First-principles data

LDA run on Fe3Co5 (Pmm2), +1.5% uniaxial strain along [001] finished: magnetic moment per atom = 2.04 Bohr magnetons per atom
PBEsol run on LiFeMnO₄ (Imma) finished: magnetic moment per atom = 0.83 Bohr magnetons per atom
WC run on VSnS₂Se₂ (P3̄m1) finished: magnetic moment per atom = 0.19 Bohr magnetons per atom
LDA run on WFe (Cmmm) finished: magnetic moment per atom = 0.00 Bohr magnetons per atom
LDA run on MnIn₂TiO₆ (P6̄m2), on the lattice of CoIn2TiO6 finished: magnetic moment per atom = 0.35 Bohr magnetons per atom
LDA run on FeCo₂Ni (C2/m), +3% uniaxial strain along [010], other dimensions held finished: magnetic moment per atom = 1.63 Bohr magnetons per atom
PBEsol run on NiAs-type CrSb (P63/mmc), spins ferromagnetic finished: magnetic moment per atom = 1.38 Bohr magnetons per atom
AM05 run on MnZnSe₂ (P3m1), -1.6% biaxial strain in the (11-20) plane finished: magnetic moment per atom = 1.25 Bohr magnetons per atom
PBE run on MnCoPdNi (Pmmm), -3% biaxial strain in the (100) plane finished: magnetic moment per atom = 1.53 Bohr magnetons per atom
LDA run on NaFeH₄ (Cmmm) finished: magnetic moment per atom = 0.29 Bohr magnetons per atom
PBE run on MnFeCoNi (P2/m), -2.25% biaxial strain in the (001) plane, other dimensions held finished: magnetic moment per atom = 1.09 Bohr magnetons per atom [experiment: unstrained MnFeCoNi (fcc, Fm-3m): saturation moment per atom = 0.19 μB (as-cast, not at 0 K)]
r²SCAN run on Mn3Bi2O8 (Cmce) finished: magnetic moment per atom = 0.85 Bohr magnetons per atom
TPSS run on HfTaTi₂O₈ (Cmmm) finished: magnetic moment per atom = 0.08 Bohr magnetons per atom
LDA run on Ti₂CrN₃ (P3̄m1), +4.5% shear strain between [1-100] and [0001] finished: magnetic moment per atom = 0.35 Bohr magnetons per atom
LDA run on Ru2FePb (Fm-3m) finished: magnetic moment per atom = 1.02 Bohr magnetons per atom
revPBE run on NiPt (Pm3̄m), on the lattice of NiAl finished: magnetic moment per atom = 0.00 Bohr magnetons per atom [experiment: unstrained NiPt (disordered, Fm-3m): saturation moment per atom = 0.25 μB (disordered, vibrating sample magnetometer)]
HSE03 run on CuInSn₂O₆ (Pmm2), -2.4% uniaxial strain along [001] finished: magnetic moment per atom = 0.01 Bohr magnetons per atom
PBE run on CaHfFe₄ (P6̄m2), spins ferromagnetic finished: magnetic moment per atom = 1.13 Bohr magnetons per atom
PBE run on Lu₂Ni₃Si₅ (Ibam) finished: magnetic moment per atom = 0.00 Bohr magnetons per atom
rev-vdW-DF2 run on FeVN₂Cl₂ (P6̄m2), -1% uniaxial strain along [1-100] finished: magnetic moment per atom = 0.75 Bohr magnetons per atom
optB86b-vdW run on CdCuO₂ (R3m), +0.5% uniaxial strain along [0001] finished: magnetic moment per atom = 0.00 Bohr magnetons per atom
r²SCAN run on ZrCrMnOs (I-4m2) finished: magnetic moment per atom = 0.67 Bohr magnetons per atom
r²SCAN run on TiCr₂MoN₄ (Pmm2) finished: magnetic moment per atom = 0.12 Bohr magnetons per atom
PBE+U run on GdNiGa₂Al₂ (Cmcm) finished: magnetic moment per atom = 0.00 Bohr magnetons per atom